Simulation summary

| compound | space group | system | method | magnetic moment [μB/atom] |
|---|---|---|---|---|
| PdMn4Be8 | I4/mmm | - | GGA-PBE | 0.0 |
| NiAlLa2O6 | P4/mmm | - | GGA-PBEsol | 0.0 |
| LaCrPb | P63/mmc | - | GGA-PBE | 1.4 |
| thallium manganese fluoride | Pm-3m | +1.5% axial strain in the [001] direction | TPSS | 0.0 |